Calculated properties

We ran r2SCAN on HSE06 geometries on K on Al's site in wurtzite AlN in P63mc (charge -1, spin 1/2, about Cs symmetry, nucleus: N with 3 Al at 1.88 to 1.91 Å and 1 K at 2.29 Å, with the most spin) and found that its quadrupolar coupling constant CQ for nitrogen-14 is 4.64 MHz and its Voronoi atomic spin population ρ is 0.743 electrons.